Computed values

SiOCH model surface of methylated a-SiO₂ (2.8 Si-CH₃/nm², 1.4 OH/nm²), tetrakis(dimethylamido)hafnium adsorbed on a full inhibitor layer of bis(dimethylamino)dimethylsilane (bound by SiMe2(NMe2)2 + H* → SiC4H12N* + C2H7N; 0.7 per nm²), 1.45 nm² cell by transition-state theory on rev-vdW-DF2//r2SCAN+rVV10 (remark: not checked against measurements; one patch of a glass that a learned potential made; the slab may have a lower form; with estimated vibrations) => log10 of the rate constant of molecular desorption in s⁻¹ (150 °C) 11.8
W(110) (clean surface), tetrakis(dimethylamido)hafnium adsorbed on a full inhibitor layer of acetylacetone (enol) (bound by Hacac → C5H7O2* + ½ H2; 2.7 per nm²), 1.48 nm² cell, gas at 10 Pa by transition-state theory on rev-vdW-DF2//r2SCAN+rVV10 (remark: not checked against measurements; with estimated vibrations) => log10 of the equilibrium fractional coverage by the intact molecule, ignoring reactions (250 °C) -9.9
gas-phase reaction Mg(acac)2(NH2Me) → Mg(acac)2 + MeNH2, acac: acetylacetonato by a collision-limit estimate on CCSD(T)//PBE0-D3(BJ) (remark: not checked against measurements) => log10 of an upper bound on the high-pressure rate constant in s⁻¹ (200 °C) 10.5, log10 of an upper bound on the high-pressure rate constant in s⁻¹ (300 °C) 11.7, log10 of an upper bound on the high-pressure rate constant in s⁻¹ (400 °C) 12.6
Y-doped wurtzite Al₀.₆₇Sc₀.₃₃N with Y on 16.7% of cation sites, (0001) film at -1% biaxial strain, one quasi-random Al24Sc16Y8N48 cell by PBEsol (remark: the same calculation in HSE06 missed its lab check) => calculated band gap (counting any defect levels) 2.77 eV
indium and tantalum co-doped o-HfO₂ (Pbcn), dopant contents 3.12% In and 3.12% Ta of cation sites, stress-free, one quasi-random Hf30InTaO64 cell by PBEsol (remark: not checked against measurements) => shortest edge of the pseudocubic cell 4.901 Å, middle edge of the pseudocubic cell 5.200 Å, longest edge of the pseudocubic cell 5.720 Å
CH₂CCHCCH adsorbed on the Al/Ni-terminated NiAl(110) surface by detailed balance with unit sticking on r2SCAN+rVV10//rev-vdW-DF2 (remark: the same calculation in rev-vdW-DF2 missed its lab check on binding energies) => log10 of the desorption rate constant in s⁻¹ (200 °C) -16.5, log10 of the desorption rate constant in s⁻¹ (300 °C) -10.1, log10 of the desorption rate constant in s⁻¹ (400 °C) -5.7
Σ3 (111)[1-10] symmetric tilt grain boundary in CsCl-type IrAl, pulled along its normal at 0 K with the lateral lattice held, 32-site bicrystal 4.2 Å across at its narrowest with boundaries 14 Å apart, 450 eV cutoff, strain counted from the clean bicrystal's length by r2SCAN (remark: not fully relaxed) => radius of the largest void, to the nearest nucleus (at 18% strain) 2.8 Å, largest lateral slip between neighbouring atoms (at 18% strain) 1.3 Å
otherwise chlorine-terminated Si(001) 2x1 surface, reaction PH3(g) → PH2* + H* (dissociative adsorption) at the two atoms of one dimer (bare Si and bare Si), 2.36 nm² cell by transition-state theory on HSE06-D3(BJ)//r2SCAN+rVV10 with a CCSD(T) cluster correction (remark: r2SCAN+rVV10 missed its lab check on barriers) => log10 of the rate of crossing the barrier in s⁻¹ (from the gas at 1 Torr, per free site, 800 °C) 4.6, log10 of the rate of crossing the barrier in s⁻¹ (from the gas at 1 Torr, per free site, 1000 °C) 4.3, log10 of the rate constant of crossing the barrier in s⁻¹ (from the adsorbed state, 400 °C) 6.4, log10 of the rate constant of crossing the barrier in s⁻¹ (from the adsorbed state, 600 °C) 7.8, log10 of the rate constant of crossing the barrier in s⁻¹ (from the adsorbed state, 800 °C) 8.7, log10 of the rate constant of crossing the barrier in s⁻¹ (from the adsorbed state, 1000 °C) 9.4